Simulation summary

* Si(100)-(2×1), with one F on each dimer atom, etch step (*Si)SiF3 + Br(g) → *Si• + SiBrF3(g) (Br• breaking the last Si-Si back bond; once the site has reacted with 2 F2), 1.18 nm² cell: transition-state theory on rev-vdW-DF2//r²SCAN+rVV10 (remark: r2SCAN+rVV10 missed its lab check on barriers; a barrierless path may exist; semilocal DFT tends to lower or remove radicals' barriers; without the halogen atom's spin-orbit coupling) log10 r (r in s⁻¹ per free site) from the gas phase at 1 Torr, 25 °C 3.5, log10 r (r in s⁻¹ per free site) from the gas phase at 1 Torr, 250 °C 3.7, log10 r (r in s⁻¹ per free site) from the gas phase at 1 Torr, 600 °C 3.8
* amorphous Si3N4 with 4.3 F and 4.3 NH per nm², etch step (*N)SiF3 + Cl(g) → *N• + SiClF3(g) (Cl• breaking the last Si-N back bond, from the Si side; once the site has reacted with 2 HF), at a site where one Si atom starts bonded to F at 1.57, F at 1.58, F at 1.58, N at 1.67 Å, 1.16 nm² cell: transition-state theory on r²SCAN+rVV10 (remark: this method missed its lab check on barriers; a higher saddle may lie on the way; its edge-sharing tetrahedra may be unusually reactive; one patch of a glass that a learned potential made; one site of one small amorphous model; semilocal DFT tends to lower or remove radicals' barriers; the products lie above the transition state; the surface is metastable, as it has a lower form; without the halogen atom's spin-orbit coupling) log10 r (r in s⁻¹ per free site) from the gas phase at 1 Torr, 600 °C 4.7
* α-cristobalite SiO2(101) with 4.9 single silanols per nm², reaction Zn-O-H* + ZnEt2 → Zn-O-ZnEt* + C2H6 (next cycle's ligand exchange; following O-H* + ZnMe2 → O-ZnMe* + CH4 and then O-ZnMe* + H2O → O-Zn(OH)* + CH4; the grafted Zn is bonded to one O and one OH of the surface), 1.63 nm² cell: transition-state theory on rev-vdW-DF2//r²SCAN+rVV10 (remark: r2SCAN+rVV10 missed its lab check on barriers; a barrierless path may exist; the reference surface relaxed to a lower form) log10 of the barrier-crossing rate in s⁻¹ per vacant site from the gas phase at 100 °C and 1 Torr -5.7, log10 of the barrier-crossing rate in s⁻¹ per vacant site from the gas phase at 200 °C and 1 Torr -4.3, log10 of the barrier-crossing rate in s⁻¹ per vacant site from the gas phase at 300 °C and 1 Torr -3.4, log10 of the barrier-crossing rate in s⁻¹ per vacant site from the gas phase at 400 °C and 1 Torr -2.7, log10 k for the surface reaction of the adsorbed reactant (k in s⁻¹, 100 °C) -0.4, log10 k for the surface reaction of the adsorbed reactant (k in s⁻¹, 200 °C) 2.4
* Ge(100)-(2×1), with one H on each dimer atom, reaction Ge-H* + SiH2Cl2 → Ge-SiH2Cl* + HCl (ligand exchange on a hydrogen-ended surface), 1.28 nm² cell: transition-state theory on ωB97M-V//r²SCAN+rVV10 (remark: not checked against measurements) log10 r (r in s⁻¹ per free site), from the gas phase at 1 Torr and 100 °C -19.3, log10 r (r in s⁻¹ per free site), from the gas phase at 1 Torr and 200 °C -14.8, log10 r (r in s⁻¹ per free site), from the gas phase at 1 Torr and 300 °C -11.8, log10 r (r in s⁻¹ per free site), from the gas phase at 1 Torr and 400 °C -9.7, log10 k (s⁻¹) for barrier crossing from the adsorbed state, 100 °C -12.5, log10 k (s⁻¹) for barrier crossing from the adsorbed state, 200 °C -7.1
* unpassivated clean GaAs(110) surface, reaction GaCl3(g) → GaCl2* + Cl* (dissociative adsorption; GaCl2 goes to the Ga atom and Cl to the As atom) at two top atoms that face each other across a trough (bare Ga and bare As), lateral cell area of 1.35 nm²: transition-state theory on r²SCAN+rVV10 (remark: this method missed its lab check on barriers; a higher saddle may lie on the way) log10 r (r in s⁻¹ per free site), from the gas phase at 1 Torr and 700 °C 0.3, log10 k (s⁻¹) for barrier crossing from the adsorbed state, 400 °C -4.8, log10 k (s⁻¹) for barrier crossing from the adsorbed state, 550 °C -1.5, log10 k (s⁻¹) for barrier crossing from the adsorbed state, 700 °C 0.9
* GaF3(01-12) at its sixfold site, ligand transfer F* + SiHCl(CH3)2 → Cl* + SiHF(CH3)2, which hands Cl to a top Ga atom (originally bonded to 6 F), 2.01 nm² cell: transition-state theory on HSE06-D3(BJ)//r²SCAN+rVV10 (remark: r2SCAN+rVV10 missed its lab check on barriers; a lower path may exist) log10 r (r in s⁻¹ per free site) from the gas phase at 1 Torr, 150 °C 1.0, log10 r (r in s⁻¹ per free site) from the gas phase at 1 Torr, 250 °C 0.9, log10 r (r in s⁻¹ per free site) from the gas phase at 1 Torr, 350 °C 0.8, log10 k (k in s⁻¹) at 150 °C, starting from the adsorbed state 1.2, log10 k (k in s⁻¹) at 250 °C, starting from the adsorbed state 3.4, log10 k (k in s⁻¹) at 350 °C, starting from the adsorbed state 4.9
* diamond(001)-2×1 with H on all other surface sites, reaction H(g) + SiH2Cl* → SiH2* + HCl(g) (abstraction by a radical) at a surface C atom, next to an H-covered C atom, in-plane cell area 1.01 nm²: transition-state theory on ωB97M-V//r²SCAN+rVV10 (remark: r2SCAN+rVV10 missed its lab check on barriers) log10 r (r in s⁻¹ per free site), from the gas phase at 1 Torr and 700 °C 1.0, log10 r (r in s⁻¹ per free site), from the gas phase at 1 Torr and 900 °C 1.8, log10 r (r in s⁻¹ per free site), from the gas phase at 1 Torr and 1100 °C 2.4
* α-Al2O3(0001) slab with a fluorinated surface holding 10.2 F per nm², ligand transfer F* + CCl4 → Cl* + CFCl3, which hands Cl to a top Al atom (originally bonded to 2 O and 2 F), A = 1.37 nm² per surface cell: transition-state theory on RPBE//r²SCAN+rVV10 (remark: r2SCAN+rVV10 missed its lab check on barriers; the starting site has a lower form) log10 r (r in s⁻¹ per free site) from the gas phase at 1 Torr, 150 °C -12.2, log10 r (r in s⁻¹ per free site) from the gas phase at 1 Torr, 250 °C -9.5, log10 r (r in s⁻¹ per free site) from the gas phase at 1 Torr, 350 °C -7.7
* otherwise clean InAs(110), reaction H2(g) + Cl* → H* + HCl(g) (exchange with a surface group; the molecule's H atom bonds to the surface group's Cl atom, and the rest of the molecule stays on the surface) at a surface In atom, a neighbouring As bears H, 1.57 nm² cell: transition-state theory on RPBE//r²SCAN+rVV10 (remark: not checked against measurements; a lower path may exist) log10 r (r in s⁻¹ per free site), from the gas phase at 1 Torr and 400 °C -9.1, log10 r (r in s⁻¹ per free site), from the gas phase at 1 Torr and 550 °C -6.7, log10 r (r in s⁻¹ per free site), from the gas phase at 1 Torr and 700 °C -5.1
* HfOF2 (amorphous), ligand transfer F* + AlCl(CH3)2 → Cl* + AlF(CH3)2, which hands Cl to a top Hf atom (originally bonded to 6 F), A = 1.39 nm² per surface cell: transition-state theory on rev-vdW-DF2//r²SCAN+rVV10 (remark: r2SCAN+rVV10 missed its lab check on barriers; a lower path may exist; one site of one small amorphous model; the barrier may be largely the molecule's release from another site; the products lie above the transition state) log10 r (r in s⁻¹ per free site) from the gas phase at 1 Torr, 350 °C 3.4, log10 k (k in s⁻¹) at 150 °C, starting from the adsorbed state 0.3, log10 k (k in s⁻¹) at 250 °C, starting from the adsorbed state 2.5, log10 k (k in s⁻¹) at 350 °C, starting from the adsorbed state 3.9
* fluorinated (111) facet of bixbyite In2O3 carrying 3.4 F per square nanometre, ligand transfer F* + SiBr4 → Br* + SiFBr3, which hands Br to a top In atom (originally bonded to 3 O and 3 F), A = 1.78 nm² per surface cell: transition-state theory on r²SCAN+rVV10 (remark: this method missed its lab check on barriers; a higher saddle may lie on the way; a lower path may exist; the barrier may be largely the molecule's release from another site) log10 r (r in s⁻¹ per free site) from the gas phase at 1 Torr, 150 °C -2.2, log10 r (r in s⁻¹ per free site) from the gas phase at 1 Torr, 250 °C -1.6, log10 r (r in s⁻¹ per free site) from the gas phase at 1 Torr, 350 °C -1.3
* clean rutile TiO2(110) surface, ligand transfer O* + PCl3 → O-PCl2* + Cl*, which hands Cl to a top Ti atom (originally bonded to 5 O), A = 1.15 nm² per surface cell: transition-state theory on HSE06-D3(BJ)//r²SCAN+rVV10 (remark: not checked against measurements; a higher saddle may lie on the way; a lower path may exist; a spin crossing wasn't calculated; its electronic state is in doubt; other bonds change too; sensitive to the slab's thickness; the saddle covers only a later part of the step) log10 r (r in s⁻¹ per free site) from the gas phase at 1 Torr, 250 °C 3.7, log10 r (r in s⁻¹ per free site) from the gas phase at 1 Torr, 350 °C 2.9
* InN(0001) with H background coverage around the reaction site, reaction NH3(g) + C2H5* → NH2* + C2H6(g) (exchange with a surface group; the molecule's H atom bonds to the surface group's C atom, and the rest of the molecule stays on the surface) at a surface In atom, θ(H) = 3/4, H adsorbed on a neighbouring In atom, in-plane cell area 1.30 nm²: transition-state theory on rev-vdW-DF2//r²SCAN+rVV10 (remark: not checked against measurements) log10 r (r in s⁻¹ per free site), from the gas phase at 1 Torr and 400 °C 2.4, log10 r (r in s⁻¹ per free site), from the gas phase at 1 Torr and 550 °C 2.4, log10 r (r in s⁻¹ per free site), from the gas phase at 1 Torr and 700 °C 2.4, log10 k (s⁻¹) for barrier crossing from the adsorbed state, 400 °C 2.8, log10 k (s⁻¹) for barrier crossing from the adsorbed state, 550 °C 4.5, log10 k (s⁻¹) for barrier crossing from the adsorbed state, 700 °C 5.7
* clean Si0.5Ge0.5(001)-(2×1), coherently strained to the Si lattice constant (−2.0%), reaction PH3(g) → PH2* + H* (dissociative adsorption; PH2 goes to the Si atom and H to the Ge atom) at the two atoms of one dimer (bare Si and bare Ge), lateral cell area of 2.36 nm²: transition-state theory on r²SCAN+rVV10 (remark: this method missed its lab check on barriers; one random arrangement of the alloy) log10 r (r in s⁻¹ per free site), from the gas phase at 1 Torr and 600 °C 4.4, log10 r (r in s⁻¹ per free site), from the gas phase at 1 Torr and 800 °C 4.0, log10 r (r in s⁻¹ per free site), from the gas phase at 1 Torr and 1000 °C 3.8, log10 k (s⁻¹) for barrier crossing from the adsorbed state, 400 °C 6.5, log10 k (s⁻¹) for barrier crossing from the adsorbed state, 600 °C 7.9, log10 k (s⁻¹) for barrier crossing from the adsorbed state, 800 °C 8.7
* otherwise clean InP(110), reaction H2(g) + CH3* → H* + CH4(g) (exchange with a surface group; the molecule's H atom bonds to the surface group's C atom, and the rest of the molecule stays on the surface) at a surface In atom, a neighbouring P bears H, 1.47 nm² cell: transition-state theory on HSE06-D3(BJ)//r²SCAN+rVV10 (remark: not checked against measurements) log10 r (r in s⁻¹ per free site), from the gas phase at 1 Torr and 400 °C -5.6, log10 r (r in s⁻¹ per free site), from the gas phase at 1 Torr and 550 °C -4.0, log10 r (r in s⁻¹ per free site), from the gas phase at 1 Torr and 700 °C -2.9
* uncovered Ag(111) surface, reaction CoCp(CO)2 → Co(C5H5)(CO)* + CO* (dissociative adsorption), lateral cell area of 1.15 nm²: transition-state theory on RPBE//r²SCAN+rVV10 (remark: r2SCAN+rVV10 missed its lab check on barriers) log10 r (r in s⁻¹ per free site), from the gas phase at 1 Torr and 100 °C -21.7, log10 r (r in s⁻¹ per free site), from the gas phase at 1 Torr and 200 °C -16.9, log10 r (r in s⁻¹ per free site), from the gas phase at 1 Torr and 300 °C -13.7, log10 r (r in s⁻¹ per free site), from the gas phase at 1 Torr and 400 °C -11.4